{"formula": "the reaction CCHCHCHCH(C)O* → CCHCCHCH(C)O* + H* on Ru(10-15)", "xc": "harmonic transition-state theory on optB88-vdW//rev-vdW-DF2", "remark": "the same calculation in rev-vdW-DF2 missed its lab check on barriers", "log10 of the forward rate constant in s⁻¹ at 200 °C": 0.2, "log10 of the forward rate constant in s⁻¹ at 300 °C": 2.6, "log10 of the forward rate constant in s⁻¹ at 400 °C": 4.2, "300 °C reverse rate constant per site at unit coverages, log10(k/s⁻¹)": 5.5}
{"formula": "surface reaction CH2CHCH2(ads) + O(ads) → CH2CCH2(ads) + OH(ads) on Mo(321)", "xc": "harmonic transition-state theory on r2SCAN+rVV10//rev-vdW-DF2", "remark": "the same calculation in rev-vdW-DF2 missed its lab check on barriers", "base-10 logarithm of the per-site forward rate constant in s⁻¹ at 200 °C and unit coverages": -3.9, "base-10 logarithm of the per-site forward rate constant in s⁻¹ at 300 °C and unit coverages": -1.0, "base-10 logarithm of the per-site forward rate constant in s⁻¹ at 400 °C and unit coverages": 1.0, "300 °C reverse rate constant per site at unit coverages, log10(k/s⁻¹)": 4.1}
{"formula": "scission of surface-bound CCHCH2CCCHCHC into surface-bound CCH2CHC and CCHCHC on Rh(211)", "xc": "harmonic transition-state theory on rev-vdW-DF2", "remark": "this method missed its lab check on barriers", "log10 of the forward rate constant in s⁻¹ at 200 °C": -3.6, "log10 of the forward rate constant in s⁻¹ at 300 °C": -0.7, "log10 of the forward rate constant in s⁻¹ at 400 °C": 1.4, "300 °C reverse rate constant per site at unit coverages, log10(k/s⁻¹)": -1.6}
{"formula": "scission of surface-bound CH2CH into surface-bound CH2 and CH on Ir(111)", "xc": "harmonic transition-state theory on optB88-vdW//rev-vdW-DF2", "remark": "the same calculation in rev-vdW-DF2 missed its lab check on barriers", "log10 of the forward rate constant in s⁻¹ at 200 °C": 1.2, "log10 of the forward rate constant in s⁻¹ at 300 °C": 3.3, "log10 of the forward rate constant in s⁻¹ at 400 °C": 4.9, "300 °C reverse rate constant per site at unit coverages, log10(k/s⁻¹)": 0.9}